Formula  System  Theory  Normal kinetic energy of CuCl at 182.85 fs [eV]
Cl/Cu(111) at a coverage of 4.6 atoms/nm²  recoil ejection of CuCl from the surface, kick along the outward normal to the group CuCl as a whole with ligands that it shared with its neighbours, which has 9 Cu-Cu and 2 Cl-Cu bonds to the surface and whose Cu lies 1.82 Å below the highest atom, 0.66 nm² cell at 0 K, one trajectory after a recoil of 5.135 eV  r2SCAN molecular dynamics  0.52